Calculations on CaMg3O12 (C2) with HSE06 yield an energy of mixing from CaO3 and MgO3 in the Aea2 structure of -4.441 meV/atom.
With HSE06, we obtain for Ca3MgO12 (C2) an energy of mixing from CaO3 and MgO3 in the Aea2 structure of -3.242 meV/atom.
With RPA@r2SCAN, we obtain for CaMgO6 (C2) an energy of mixing from CaO3 and MgO3 in the Aea2 structure of -14.35 meV/atom.